First-principles data

| Crystal | Space group | Case | Method | Remark | Result |
|---|---|---|---|---|---|
| ZrSiO4 | I41/amd | interstitial Mo, with the pure elements as reservoirs | HSE06 | a lower state may be missing; a hybrid suits this metal reservoir poorly; not checked against measurements | defect formation energy at the valence band maximum (q = +1) 2.06 eV; defect formation energy at the valence band maximum (q = 0) 6.98 eV; defect formation energy at the valence band maximum (q = -2) 18.03 eV |
| c-boron nitride | - | Sc-for-B substitution (ScB), growth conditions chosen to minimise the dopant's formation energy, chemical potentials of -2.06 eV (Sc) and -0.33 eV (B) referenced to the elements | r2SCAN with HSE06 band edges | not converged with the cell's size; the defect may not keep this charge in a larger cell; not checked against measurements | defect formation energy at the valence band maximum (q = -1) 14.11 eV |